{"compound": "clean (100)-oriented tungsten surface", "system": "one impact of a neutral 15 eV He atom, incident along the normal, on a line that passes 1.36 Å from W at the top and 1.23 Å from W 1.5 Å below the top, slab at 0 K", "method": "r2SCAN molecular dynamics", "remark": "not checked against measurements; one trajectory, not a mean", "He kinetic energy after reflection [eV]": 13.46, "ratio of outgoing to incoming kinetic energy for scattered helium [%]": 89.7, "θf (scattered He, from normal) [deg]": 35, "total scattering angle of reflected He with respect to the incident beam direction [deg]": 145}